{"formula": "AlH2(CF3)⁺(g) dissociating from its rearranged geometry to AlH(CF3)(g) and H⁺(g)", "xc": "ωB97M-V//ωB97X-D3(BJ)", "remark": "not checked against measurements", "dissociation energy at 0 K [eV]": 7.37}
{"formula": "gas-phase fragmentation [MoH(CO)4]⁺ → [MoH(CO)3]⁺ + CO", "xc": "ωB97M-V//ωB97X-D3(BJ)", "remark": "not checked against measurements", "dissociation energy at 0 K [eV]": 1.38}
{"formula": "gas-phase dissociation IrCp⁻ → Ir + Cp⁻", "xc": "ωB97M-V//ωB97X-D3(BJ)", "remark": "not checked against measurements; includes a large, rough spin-orbit shift", "dissociation energy at 0 K [eV]": 2.20}
{"formula": "the gas-phase dissociation CHClI2⁻ (in loosely held pieces) → CHI2⁻ + Cl", "xc": "ωB97M-V//ωB97X-D3(BJ)", "remark": "not checked against measurements", "dissociation energy at 0 K [eV]": 2.76}
{"formula": "bond cleavage in gaseous NbCl5(CO)⁻ yielding NbCl4(CO)⁻ and a neutral Cl atom", "xc": "ωB97M-V//ωB97X-D3(BJ)", "remark": "not checked against measurements", "dissociation energy at 0 K [eV]": 3.11}
{"formula": "the gas-phase dissociation WH2F⁻ → WH2 + F⁻", "xc": "ωB97M-V//ωB97X-D3(BJ)", "remark": "not checked against measurements", "dissociation energy at 0 K [eV]": 3.54}
{"formula": "gas-phase dissociation AlMe(acac)⁺ → AlMe⁺ + acac", "case": "acac: acetylacetonato", "xc": "ωB97M-V//ωB97X-D3(BJ)", "remark": "not checked against measurements", "dissociation energy at 0 K [eV]": 6.87}
{"formula": "removal of one neutral NH2 fragment from the free InCl2(NH2)⁻ ion to leave InCl2⁻", "xc": "ωB97M-V//ωB97X-D3(BJ)", "remark": "not checked against measurements", "dissociation energy at 0 K [eV]": 1.39}
{"formula": "the gas-phase dissociation CrOF⁺ → CrO⁺ + F", "xc": "ωB97M-V//ωB97X-D3(BJ)", "remark": "not checked against measurements", "dissociation energy at 0 K [eV]": 4.22}
{"formula": "gas-phase dissociation AsH2(NHtBu)⁺ → AsH(NHtBu)⁺ + H", "xc": "ωB97M-V//ωB97X-D3(BJ)", "remark": "not checked against measurements; the ion is at best metastable", "dissociation energy at 0 K [eV]": 1.64}
{"formula": "bond cleavage in gaseous SiHClI⁻ yielding SiHCl⁻ and a neutral I atom", "xc": "ωB97M-V//ωB97X-D3(BJ)", "remark": "not checked against measurements", "dissociation energy at 0 K [eV]": 3.34}
{"formula": "the gas-phase dissociation InMe(OSiH3)⁺ → In(OSiH3)⁺ + CH3", "xc": "ωB97M-V//ωB97X-D3(BJ)", "remark": "not checked against measurements", "dissociation energy at 0 K [eV]": 3.14}
{"formula": "unimolecular gas-phase decomposition of the rearranged VH2 monocation to VH⁺ + H", "xc": "ωB97M-V//ωB97X-D3(BJ)", "remark": "not checked against measurements", "dissociation energy at 0 K [eV]": 2.66}
{"formula": "bond cleavage in isolated SiF3(OSiH3)⁻ giving SiF3 + SiH3O⁻", "xc": "ωB97M-V//ωB97X-D3(BJ)", "remark": "not checked against measurements; the ion is at best metastable", "dissociation energy at 0 K [eV]": 2.48}
{"formula": "gas-phase dissociation SiH3F⁺ (in loosely held pieces) → SiH2F⁺ + H", "xc": "ωB97M-V//ωB97X-D3(BJ)", "remark": "not checked against measurements", "dissociation energy at 0 K [eV]": 0.87}
{"formula": "gas-phase dissociation BMeI2⁻ → BMeI + I⁻", "xc": "ωB97M-V//ωB97X-D3(BJ)", "remark": "not checked against measurements", "dissociation energy at 0 K [eV]": 1.26}